| Formula | System | Method | Remark | Net spin on all the Cd atoms [electrons] | Net spin on all the Si atoms [electrons] |
|---|---|---|---|---|---|
| Si | Cd_Si center, q = -1, S = 1/2, approximate Cs symmetry | DD-PBE0 on HSE06 geometries | sensitive to the k-mesh | 0.11 | 0.89 |